{"formula": "NaLiIn2I4", "sg": "P2/m", "xc": "r2SCAN+rVV10", "effective electron mass at 7° to the [101] direction [m_0]": 0.27, "electron effective mass along b [m_0]": 0.62, "effective electron mass at 11° to the [10−1] direction [m_0]": 0.68}
{"formula": "RbCdPuBr6", "sg": "P-31c", "xc": "r2SCAN+rVV10", "in-plane electron effective mass m*_ab [m_0]": 35}
{"formula": "Ga2AtBr", "sg": "#12", "xc": "r2SCAN+rVV10", "effective mass of conduction electrons along a direction inclined 3° to the reciprocal lattice vector a* [m_0]": 0.29, "electron effective mass along b [m_0]": 0.39, "electron effective mass along a direction 3° from [001] [m_0]": 0.76}
{"formula": "potassium silver nitrate", "sg": "#14", "xc": "r2SCAN", "electron effective mass along b [m_0]": 1.4, "effective electron mass at 2° to the [101] direction [m_0]": 2.9, "electron effective mass at 27° from the a axis [m_0]": 5.8}